Calculated properties

cubic barium stannate | HSE | calculated band gap: 2.52 eV [observed: band gap = 3.1 eV (perovskite)]
C1 La1 Nb1 Si2 V1 [P4/mmm], superlattice period 1 + 1 | r²SCAN | crystal density: 5.827 g cm⁻³ | mean nearest-neighbour distance: 2.332 angstrom | unit-cell edge length a: 4.210 angstrom | c lattice constant: 11.29 angstrom | average distance from V to its 2 nearest neighbors: 2.105 angstrom | average distance from Nb to its 2 nearest neighbors: 2.105 angstrom